{"formula": "CaOsO3", "sg": "I4/mcm", "xc": "DFT (LDA)", "density of states within about 0.2 eV of the Fermi level [states/eV per atom]": 0.551}
{"formula": "CoCu", "sg": "P6̄m2", "case": "+2% uniaxial strain along [11-20]", "xc": "DFT (LDA)", "density of states within about 0.2 eV of the Fermi level [states/eV per atom]": 1.041, "mean Fermi velocity [10⁵ m/s]": 3.120, "spin polarisation near the Fermi level [%]": -68.09, "largest spin moment on one atom [μB]": 1.560, "energy relative to the unstrained cell [meV/atom]": 2.768, "uniaxial stress, positive in tension [GPa]": 3.674}
{"formula": "WC-type NNb", "sg": "P6̄m2", "xc": "DFT (LDA)", "density of states within about 0.2 eV of the Fermi level [states/eV per atom]": 0.123, "energy relative to the rocksalt structure [meV/atom]": -159.8}
{"formula": "AlAs₃PSb₃", "sg": "Pm", "xc": "DFT-PBEsol", "density of states within about 0.2 eV of the Fermi level [states/eV per atom]": 0.203}